Simulation summary

We ran rev-vdW-DF2 on CH3CH2O on Ru(0001) with 2.9 preadsorbed PF3 per nm² (surface cell area 1.02 nm²) and found that its shortest bond from adsorbate O to surface Ru is 2.14 Å, its C-H bond length within the adsorbate is 1.10 Å, its C-C bond length within the adsorbate is 1.51 Å and its C-O bond length within the adsorbate is 1.46 Å.